{"compound": "wurtzite aluminum nitride", "system": "Pd at the Al position (PdAl), charge +2, spin 1/2, about Cs symmetry, nucleus: Al with 4 N at 1.87 to 1.96 Å, 3.21 Å from the atom with the most spin, mean of 2 alike", "method": "DD-PBE0 on HSE06 geometries", "quadrupole coupling constant CQ(²⁷Al) [MHz]": 6.37, "spin density integrated over the atom's Voronoi cell [electrons]": 0.002}
{"compound": "vapour-phase ligand metathesis Ru(CH2CHCH2)2(1,5-C8H12) + Al(CH3)3 → Ru(CH2CHCH2)(CH3)(1,5-C8H12) + Al(CH2CHCH2)(CH3)2", "system": "cod: 1,5-cyclooctadiene", "method": "transition-state theory with Eckart tunneling on PW6B95-D3(BJ)//ωB97X-D3(BJ)", "remark": "not checked against measurements; part of the path wasn't followed, so the barrier may be higher", "common logarithm of the high-pressure limiting rate coefficient in cm³ molecule⁻¹ s⁻¹ at 100 °C": -30.0, "common logarithm of the high-pressure limiting rate coefficient in cm³ molecule⁻¹ s⁻¹ at 200 °C": -27.1, "common logarithm of the high-pressure limiting rate coefficient in cm³ molecule⁻¹ s⁻¹ at 300 °C": -25.1, "common logarithm of the high-pressure limiting rate coefficient in cm³ molecule⁻¹ s⁻¹ at 400 °C": -23.6}
{"compound": "nitrogen on the oxygen site near the interface of SiO2 on polar-face GaN", "system": "SiO2/GaN interface #1 (Ga-polar, (0001)), 5.8 Å on the amorphous SiO2 side, bonded to 2 Si", "method": "HSE06", "remark": "one site in one model; this method missed its lab check", "a_iso (14N, atom with the most spin, q = +1) [MHz]": 29.7}
{"compound": "titanium disilicide (TiSi2)", "space_group": "Cmcm", "system": "Co at the Ti position (CoTi)", "method": "PBEsol on r²SCAN geometries", "remark": "not checked against measurements", "heat of solution of cobalt (references: bulk Co and bulk Ti) [eV]": 2.37}
{"compound": "gas-phase dissociation TeH(NHtBu)⁻ (in loosely held pieces) → TeH + NHtBu⁻", "method": "ωB97M-V//ωB97X-D3(BJ)", "remark": "not checked against measurements", "0 K dissociation energy [eV]": 1.68}
{"compound": "In2O3 with an amorphous structure", "system": "O atom (bonded to 4 In; 3.37 Å from the defect) at interstitial H (charge -1; as a hydroxyl; nearest metals In at 2.6 Å, In at 2.7 Å, In at 2.8 Å, In at 3.5 Å and In at 3.6 Å)", "method": "r2SCAN", "remark": "not checked against measurements; a learned potential made the glass; the structure isn't a minimum in HSE06; it may ionize in a larger cell; metals trap two of the electrons, and in HSE06 such forms are almost never as stable as charge +1; includes a lasting rearrangement of the glass; without the cell's charged background, about 0.2 eV higher per unit of positive charge; with the core hole its sign may differ", "initial-state ΔBE(O 1s) vs. the O mean in the defect-free film [eV]": -0.13, "ΔEB(O 1s, initial state) with respect to the same site in the defect-free cell [eV]": -0.10}
{"compound": "system of one Ar atom and an unsupported 1H-WSe2 monolayer with one vacant Se site in its upper face", "system": "at the top of the permeation barrier", "method": "r²SCAN+rVV10", "remark": "bonds of the sheet break open; new bonds form within the sheet", "calculated E_LUMO − E_HOMO at Γ (80 sheet atoms per periodic cell) [eV]": 0.53}
{"compound": "MgZnO2 (Pmc21) with Sn on 6.25% of the Mg sites (1.3×10²¹ cm⁻³)", "system": "ordered alloy, periodic array of neutral dopants, at the undoped r2SCAN lattice, no spin-orbit coupling", "method": "LAK on r²SCAN geometries", "remark": "not checked against measurements", "dopant-induced energy shift of the lowest-lying state split from the valence-band edge [eV]": -0.101, "SW of the lowest VBM sublevel [%]": 47, "ΔE on doping of the 2nd-lowest split VBM level [eV]": 0.101, "spectral weight carried by the second-lowest component of the split valence band maximum [%]": 41}
{"compound": "Si vacancy with added 2 H near the interface of SiO2 on Si0.75Ge0.25(001) strained to Si", "system": "0.9 angstroms inside the Si0.75Ge0.25 from interface 1", "method": "TASK", "remark": "one site in one model; shallow levels aren't counted; includes a wider rearrangement of the stack", "stable charge state for EF from EV to EC in Si0.75Ge0.25 [e]": 0.00}
{"compound": "SiO2/Si3N4", "system": "Si atom (bonded to 3 N at 1.75 to 1.79 Å and 1 Si at 2.42 Å; 1.5 Å from the defect's centre; 0.5 Å into the amorphous Si3N4 from the interface) at an O vacancy (charge -1; spin moment 1 μB; 0.3 Å into the amorphous Si3N4 from the interface) in a stack", "method": "HSE06 ΔSCF", "remark": "atoms' shifts narrowly missed their lab check; one small model of the interface; the mean of any spin-split line; the carrier is trapped on other atoms nearby; the frozen core made Si's shifts 12% too large in test molecules", "ΔEB(Si 2p) relative to the same atom in the defect-free system [eV]": -1.09}
{"compound": "Cl-adsorbed Pd(100) (θ = 9.9 Cl/nm², initially adsorbate-free surface)", "system": "simulation cell with a 1.21 nm² cross-section parallel to the surface", "method": "RPBE//r²SCAN+rVV10", "remark": "its electronic state is in doubt; r2SCAN+rVV10 missed its lab check on level shifts; r2SCAN+rVV10's magnetism here may be an artefact", "work function [eV]": 5.91, "Φ(modified) − Φ(unmodified) [eV]": 1.00}
{"compound": "Ta4N3", "space_group": "I4/mmm", "system": "interstitial Pt diffusion, ordered-vacancy NaCl-type structure", "method": "r2SCAN", "QTAIM (Bader) net atomic charge of Pt at the saddle point [e]": -1.37, "magnetic moment of Pt at the transition state [Bohr magnetons]": 0, "relaxation volume at the saddle point [Å³]": 24.3, "minimum Pt-Ta distance at the transition state [angstrom]": 2.28, "minimum Pt-N distance at the transition state [angstrom]": 2.48}
{"compound": "gas-phase reaction Ru(cymene) + Si(OH)(NH2)3 → RuH(OSi(NH2)3)(cymene)", "system": "second reactant: a molecular model of a silanol on nitride; surface modeled: silicon nitride; cymene: p-cymene", "method": "ωB97X-D3(BJ)", "remark": "the new group bends back onto the metal, which a surface may not allow", "net atomic charge of Ru in the product from Hirshfeld population analysis [e]": 0.35}
{"compound": "clean h-La2O3(0001) surface", "system": "ordered monolayer of the amine C10H6F17N (R-NH2 → RNH2*, R = 1H,1H,2H,2H-perfluorodecyl), 2-molecule cell, 3.74 molecules/nm²", "method": "rev-vdW-DF2", "remark": "this kind of calculation missed its lab check; such tilts were far too large", "average cant angle of the tails, measured from the surface normal [deg]": 27}
{"compound": "clean (100)-oriented MgO surface", "system": "C atom (bonded to H and 2 C, and to Mg of the surface) of intact adsorbed hexafluoroacetylacetone (enol), adsorbed at a surface density of 0.71 × 10¹⁴ per cm²", "method": "r²SCAN ΔSCF on r²SCAN+rVV10 geometries", "remark": "not checked against measurements; at best metastable, as a reacted form is lower; a bond of the surface opens", "ΔBE(C 1s) vs. C bonded to H and 2 C in Hhfac(g) [eV]": -3.20, "initial-state part of the C 1s shift (relative to C bonded to H and 2 C in gaseous Hhfac) [eV]": -2.09, "final-state (screening) part of the C 1s shift (relative to C bonded to H and 2 C in gaseous Hhfac) [eV]": -1.11}
{"compound": "alpha-aluminum oxide", "space_group": "R-3c", "system": "C-Hf pair (CAl–HfAl), charge +1, spin 1/2, about C3 symmetry, nucleus: Hf with 6 O at 1.99 to 2.08 Å, part of the defect, 3.09 Å from the atom with the most spin", "method": "PBEsol on HSE06 geometries", "remark": "this charge is never the stable one", "spin density integrated over the atom's Voronoi cell [electrons]": 0.008}